Computed values

a C vacancy with added 2 H near the interface of SiO2 on the polar faces of 4H-SiC, 3.8 Å into the 4H-SiC from interface 1, the Si face, (0001), of 4H-SiC against SiO2 / HISS (remark: one site in one model; shallow levels aren't counted) / stable charge state q at E$_{F}$ = E$_{V}$ (4H-SiC): 2 e / stable charge state at the CBM of 4H-SiC: -2 e